InAlO3 [R-3], using the GaAlO3 cell parameters by DFT (PBE) (remark: doubtful: the result may have an error that comes from the set-up or the analysis) => d_avg (In site to first-shell neighbours) 2.126 Å